First-principles data

tetragonal ordered MgS0.8Te0.2 (No. 119), +2% biaxial strain parallel to (001), zero out-of-plane strain by LDA+SOC → calculated minimum direct energy gap 1.498 eV
tetragonal AuAgYMg (No. 139) by hybrid DFT (HSE06) → ΔH_f -0.51 eV per atom